Computed values

formula & case & functional & remark & result \\
\hline
amorphous InGaZnO4 with 6.9 OH per nm² & surface Zn atom (bonded to 4 O; 2.6 Å below the adsorbate-free surface's top heavy atom) beside intact adsorbed HfCl4, coverage 0.86 per nm² & r2SCAN ΔSCF on r2SCAN+rVV10 geometries & its lab check passed, but had no case like this; one small patch, and a learned potential made the glass; the surface is metastable, as it has a lower form; its calibration, in a metal, may not carry over; a bond of the surface opens & core-level Zn 2p3/2 binding energy (from the vacuum level of the adsorbate-free surface, calibrated to one measured line) 1025.71 eV \\
bare (10$\bar{1}$0) facet of hexagonal wurtzite ZnO & surface Zn atom (bonded to 3 O, and to N of the adsorbate; 0.2 Å above the adsorbate-free surface's top heavy atom) beside the adsorbed product of the step SiMe3(NMe2) → SiMe3* + NMe2*, coverage 0.75 per nm² & HSE06 ΔSCF on r2SCAN+rVV10 geometries & its lab check passed, but had no case like this; its calibration, in a metal, may not carry over; the product may have lower forms & core-level Zn 2p3/2 binding energy (from the vacuum level of the adsorbate-free surface, calibrated to one measured line) 1026.99 eV \\
a-HfO$_{2}$ on a-InGaZnO$_{4}$ & mean line of the regular Zn atoms inside the amorphous InGaZnO4 in a stack & r2SCAN ΔSCF on HSE06 geometries & one small model of the interface & core-level Zn 2p3/2 binding energy (from the valence band maximum of amorphous InGaZnO4, calibrated to one measured line) 1019.77 eV \\
Ir(111), with a quarter layer of O in fcc hollows (2×2) & Zn atom (in C2H5Zn; bonded to C, and to 3 Ir of the surface) of reacted ZnEt2 (split into C2H5Zn (on Ir) and C2H5 (on Ir)), coverage 0.98 per nm² & r2SCAN ΔSCF on r2SCAN+rVV10 geometries & its lab check passed, but had no case like this; its calibration, in a metal, may not carry over; other products may be lower & core-level Zn 2p3/2 binding energy (from the Fermi level, calibrated to one measured line) 1020.88 eV \\